Computed values

Compound, Symmetry, System, Functional, Remark, Result
In6P2As3Sb, "P3m1, No. 156", -, PET-OMat-S (machine-learned potential), -, formation energy 0.0 eV/atom
AuCuO4, Amm2, -, LDA, -, DOS within ~0.2 eV of E_F 0.571 states/eV per atom
1T-VCl2, -, -, PBE+D3(BJ), not the ground state, elastic stiffness coefficient c44 7.95 GPa; largest local magnetic moment (spin contribution) 2.633 μB; Poisson's ratio (Voigt–Reuss–Hill average) 0.266
TiHf2Se6, -, "free-standing 2D crystal, +2% uniaxial strain along a shortest lattice vector, other dimensions held", r2SCAN, -, E_strained − E_unstrained 3.410 meV atom⁻¹; 2D uniaxial stress σ (positive in tension) 1.438 N/m